First-principles data

gadolinium-doped ZrO₂ in the polar Pca2_1 phase, Gd on 6.25% of cation sites with compensating V_O on 1.56% of O sites, (001)-oriented film at +2% biaxial strain, single Zr₃₀Gd₂O₆₃ special quasirandom structure, lowest unconstrained polarization-switching path found for 32 formula units by r2SCAN+rVV10 (remark: not checked against measurements; the path passes a structure below both polar states) -> ferroelectric switching barrier 10.7 meV per formula unit